According to LDA, La3SO3 [R-3] has a computed widest gap in the density of states around E_F of 2.424 eV and a computed ε(lowest unoccupied) − ε(highest occupied) of 0.132 eV. At the r2SCAN level, a sheet of CrSb3S8 [R-3m] (1 layer) shows a work function Φ of 5.48 eV. According to SG4, BiNiTe(11-20) [P3m1] (8.0 Å film) has a work function Φ of 4.36 eV. According to r2SCAN, a neutral Se-on-S antisite in ordered BaS0.25Se0.75 [R-3m] (32-atom cell) has an average outward displacement of the defect's nearest neighbors of 0.045 Å and a largest displacement of a host atom of 0.046 Å.